First-principles data

According to PBEsol+DMFT, Sc2TiSnN (P4/mmm) has a max. long-lived d moment (PM state) of 0.517 μB, a largest unscreened (instantaneous) d-shell local moment of 1.642 μB and a ratio of the quasiparticle effective mass to the band mass of 1.406.
At the PBEsol+DMFT level, ZrTiTe4 (P2/m) (at 1.5 GPa) shows a max. long-lived d moment (PM state) of 0.114 μB, a largest unscreened (instantaneous) d-shell local moment of 1.547 μB and a ratio of the quasiparticle effective mass to the band mass of 1.092.
According to PBEsol+DMFT, the titanium silver germanide Ti6AgGe (P-6m2) has a max. long-lived d moment (PM state) of 0.285 μB, a largest unscreened (instantaneous) d-shell local moment of 1.697 μB and a ratio of the quasiparticle effective mass to the band mass of 1.298.
According to PBEsol+DMFT, the cobalt iridium silicide Co2IrSi3 (P4/mmm) has a max. long-lived d moment (PM state) of 0.198 μB, a largest unscreened (instantaneous) d-shell local moment of 1.312 μB and a ratio of the quasiparticle effective mass to the band mass of 1.351.
At the PBEsol+DMFT level, MoS3 (Imma) shows a max. long-lived d moment (PM state) of 0.362 μB, a largest unscreened (instantaneous) d-shell local moment of 1.805 μB and a ratio of the quasiparticle effective mass to the band mass of 1.250.
According to PBEsol+DMFT, antiperovskite Mn3ZnN has a max. long-lived d moment (PM state) of 3.040 μB and a largest unscreened (instantaneous) d-shell local moment of 3.320 μB.
At the PBEsol+DMFT level, the lanthanum zirconium nickel germanide LaZrNi2Ge2 (P-3m1) shows a max. long-lived d moment (PM state) of 0.069 μB, a largest unscreened (instantaneous) d-shell local moment of 1.014 μB and a ratio of the quasiparticle effective mass to the band mass of 1.170.
According to PBEsol+DMFT, the vanadium tantalum carbide VTaC (P21/m) (at the lattice parameters of TiTaC) has a max. long-lived d moment (PM state) of 0.146 μB, a largest unscreened (instantaneous) d-shell local moment of 1.813 μB and a ratio of the quasiparticle effective mass to the band mass of 1.190.